{"formula": "clean strained Si(001)-(2×1), ε_∥ = +1.5%", "case": "reaction Si2H6(g) → Si2H5* + H* (dissociative adsorption) at the two atoms of one dimer (bare Si and bare Si), lateral cell area of 2.44 nm²", "xc": "RPBE//r²SCAN+rVV10", "remark": "r2SCAN+rVV10 missed its lab check on barriers", "activation energy with respect to the adsorbed reactant [eV]": 0.16, "TS energy vs. separated reactants [eV]": 0.28, "E_a,rev [eV]": 1.91, "maximum uphill energy along the reaction pathway, from any state to any later one [eV]": 0.28}
{"formula": "α-cristobalite SiO2(101) surface with 4.9 single silanols/nm²", "case": "etch step (*O)2Si(OH)2 + H2O(g) + NH3(g) → (*O)Si(OH)3 + *OH + NH3(g) (H2O breaking the Si-O back bond, with NH3 as the proton's relay; once the site has reacted with 1 H2O), 1.63 nm² slab model", "xc": "HSE06-D3(BJ)//r²SCAN+rVV10 with a ωB97M-V cluster correction", "remark": "r2SCAN+rVV10 missed its lab check on barriers; a higher saddle may lie on the way; the saddle covers only a later part of the step", "reaction barrier measured from the adsorbed initial state [eV]": 1.01, "E_TS (relative to separated reactants) [eV]": -0.28}